First-principles data

Formula, Symmetry, Functional, Calculated band gap [eV]
rhombohedral FePd3Sb8, R-3, r²SCAN, 0.00
Ba3Rh2Ga4, C2/m, r²SCAN, 0.00
La2Ag2O2SeS, P4mm, r²SCAN, 1.70
monoclinic Tl2PbV3F12, C2/m, r²SCAN+U, 0.00